Compound, System, Method, Remark, q_IAO(O) in the ground state [e]
layer of (100)-oriented o-Hf0.5Zr0.5O2 with an amorphous SiO2 underlayer, O atom (bonded to 2 Si at 1.60 to 1.63 Å with an angle of 139°; 2.0 Å into the amorphous SiO2 from the interface) in a stack, HSE06, one small model of the interface; the alloy is an ordered stand-in, -0.93
layer of (100)-oriented o-HfO2 with an amorphous SiO2 underlayer, O atom (bonded to 2 Si at 1.61 to 1.62 Å with an angle of 117°; 2.5 Å into the amorphous SiO2 from the interface) in a stack, HSE06, one small model of the interface, -0.92
amorphous Al2O3 film on bixbyite-phase In2O3(001), O atom (bonded to 4 Al at 1.78 to 2.11 Å; 5.4 Å into the amorphous Al2O3 from the interface) in a stack, HSE06, one small model of the interface, -0.86
amorphous HfO2 on amorphous InGaZn4O7, "O atom (bonded to 1 H at 0.97 Å, 1 Zn at 1.98 Å and 1 Hf at 2.24 Å; bonded to the added H; 1.2 Å into the amorphous InGaZn4O7 from the interface) at an O vacancy with added NH (charge +4; 0.4 Å into the amorphous InGaZn4O7 from the interface) in a stack", HSE06, one small model of the interface; includes a wider rearrangement of the stack; atoms move off their sites; the passivant doesn't stay bonded at the defect, -0.95
orthorhombic HfO2(100) on amorphous Al2O3, O atom (bonded to 4 Hf at 2.10 to 2.27 Å; 5.4 Å into the orthorhombic HfO2 from the interface) in a stack, HSE06, one small model of the interface, -0.78
a-ZrO2 on a-Al2O3, O atom (bonded to 2 Al at 1.73 to 1.76 Å with an angle of 115°; 3.3 Å from the defect's centre; 4.7 Å into the amorphous Al2O3 from the interface) at an O vacancy (charge 0; 5.2 Å into the amorphous Al2O3 from the interface) in a stack, HSE06, one small model of the interface, -0.92
amorphous SiO2 on rutile SnO2(101), O atom (bonded to 1 Si at 1.62 Å and 1 Sn at 1.95 Å with an angle of 131°; 0.6 Å into the amorphous SiO2 from the interface) in a stack, HSE06, one small model of the interface, -0.94
SiO2/4H-SiC (polar faces), O atom (bonded to 1 H at 0.98 Å and 2 Si at 1.76 Å; 4.2 Å from the defect's centre; 4.3 Å into the amorphous SiO2 from the interface at the Si face (0001) of 4H-SiC) at an O vacancy (charge +2; 3.8 Å into the amorphous SiO2 from the interface at the C face (000-1) of 4H-SiC) in a stack, HSE06, one small model of the interface; atoms move off their sites, -0.76
amorphous Al2O3 on amorphous InGaZnO4, O atom (bonded to 1 Al at 1.81 Å and 2 In at 2.02 to 2.15 Å; 1.9 Å into the amorphous InGaZnO4 from the interface) in a stack, HSE06, one small model of the interface, -0.87
SiO2 on (001) silicon under 1.5% in-plane biaxial compression, O atom (bonded to 1 H at 0.96 Å and 1 Si at 1.61 Å with an angle of 120°; 5.4 Å into the amorphous SiO2 from the interface) in a stack, HSE06, one small model of the interface, -0.86
HfO2/SiO2/(001) Si heterostructure, O atom (bonded to 2 Si at 1.59 to 1.67 Å with an angle of 139°; 3.5 Å from the defect's centre; 0.8 Å into the amorphous SiO2 from the Si/SiO2 interface at the channel's lower face) at a Si dangling bond (backed by three Si) (charge -1; 0.4 Å into the Si from the Si/SiO2 interface at the channel's lower face) in a stack, HSE06, one small model of the interface, -0.91
(0001) Al0.25Ga0.75N capped with Al2O3, O atom (bonded to 3 Al at 1.82 to 1.95 Å; 5.2 Å from the defect's centre; 3.3 Å into the amorphous Al2O3 from the interface at the Ga face (0001) of Al0.25Ga0.75N) at an O vacancy (charge +2; 4.8 Å into the amorphous Al2O3 from the interface at the Ga face (0001) of Al0.25Ga0.75N) in a stack, HSE06, one small model of the interface; the glass has partly ordered; includes a wider rearrangement of the stack, -0.87
Al2O3 on GaN(0001), O atom (bonded to 3 Al at 1.72 to 1.85 Å; 4.4 Å from the defect's centre; 5.1 Å into the amorphous Al2O3 from the interface at the Ga face (0001) of GaN) at an O vacancy (charge +2; 3.6 Å into the amorphous Al2O3 from the interface at the Ga face (0001) of GaN) in a stack, HSE06, one small model of the interface; the glass has partly ordered; includes a wider rearrangement of the stack, -0.92
SiO2 on strained Si0.75Ge0.25(001) lattice-matched in plane to Si, O atom (bonded to 1 H at 1.00 Å and 2 Si at 1.82 to 1.83 Å; bonded to the added H; at the interface) at interstitial H (charge +1; 1.0 Å into the amorphous SiO2 from the interface) in a stack, HSE06, one small model of the interface; the alloy is an ordered stand-in, -0.74
Si4O5N2/Si(001) interface, "O atom (bonded to 2 Si at 1.63 to 1.64 Å with an angle of 147°; 2.7 Å from the defect's centre; 2.7 Å into the amorphous Si4O5N2 from the interface) at a Si dangling bond (backed by three Si, a model of the Pb1 centre) with added OH (charge 0; 0.1 Å into the amorphous Si4O5N2 from the interface) in a stack", HSE06, one small model of the interface, -0.90
amorphous HfO2 on amorphous InGaZnO4, O atom (bonded to 1 Ga at 1.84 Å and 2 In at 2.12 to 2.17 Å; 5.5 Å from the defect's centre; 3.4 Å into the amorphous InGaZnO4 from the interface) at an O vacancy (charge 0; 6.5 Å into the amorphous InGaZnO4 from the interface) in a stack, HSE06, one small model of the interface, -0.84
Al2O3 on GaAs(001) with Ga termination, O atom (bonded to 2 Al at 1.69 to 1.71 Å with an angle of 157°; 1.9 Å into the amorphous Al2O3 from the interface) in a stack, HSE06, one small model of the interface, -0.95
a-SiO2 on a-InGaZnO4, "O atom (bonded to 1 Si at 1.61 Å, 1 In at 2.02 Å and 1 Zn at 2.30 Å; 2.6 Å from the defect's centre; 0.5 Å into the amorphous SiO2 from the interface) at an O vacancy with added F (charge +1; 2.1 Å into the amorphous SiO2 from the interface) in a stack", HSE06, one small model of the interface; includes a wider rearrangement of the stack; atoms move off their sites, -0.95
SiO2 on relaxed Si0.25Ge0.75(001), O atom (bonded to 2 Si at 1.61 to 1.62 Å with an angle of 160°; at the interface) in a stack, HSE06, one small model of the interface; the alloy is an ordered stand-in, -0.92
layer of (100)-oriented o-Hf0.5Zr0.5O2 with an amorphous Al2O3 underlayer, "O atom (bonded to 1 Al at 1.75 Å, 1 Zr at 2.12 Å and 1 Hf at 2.13 Å; at the interface) in a stack", HSE06, one small model of the interface; the alloy is an ordered stand-in, -0.83
SiO2/Ge(001) interface, O atom (bonded to 2 Ge at 1.76 Å with an angle of 137°; 0.4 Å into the Ge from the interface) in a stack, HSE06, one small model of the interface, -0.81
a-HfO2 on a-InGa3Zn2O8, O atom (bonded to 2 Ga at 1.81 to 1.88 Å and 1 Zn at 1.93 Å; 3.2 Å from the defect's centre; 5.6 Å into the amorphous InGa3Zn2O8 from the interface) at an O vacancy with added N (charge -1; 6.2 Å into the amorphous InGa3Zn2O8 from the interface) in a stack, HSE06, one small model of the interface; includes a wider rearrangement of the stack, -0.93
amorphous Al2O3 on amorphous In3GaZn2O8, "O atom (bonded to 1 H at 0.98 Å, 1 Zn at 1.95 Å and 1 In at 2.15 Å; bonded to the added H; 1.5 Å into the amorphous In3GaZn2O8 from the interface) at an O vacancy with added 2 H (charge +3; spin moment 1 μB; 1.9 Å into the amorphous In3GaZn2O8 from the interface) in a stack", HSE06, one small model of the interface; includes a wider rearrangement of the stack; the passivant doesn't stay bonded at the defect, -0.88
a-Al2O3 on a-InGa3Zn2O8, "O atom (bonded to 1 Al at 1.81 Å, 1 Ga at 1.89 Å and 1 Zn at 1.95 Å; 3.0 Å from the defect's centre; 0.2 Å into the amorphous InGa3Zn2O8 from the interface) at interstitial H (charge +1; 0.7 Å into the amorphous InGa3Zn2O8 from the interface) in a stack", HSE06, one small model of the interface; includes a wider rearrangement of the stack, -0.95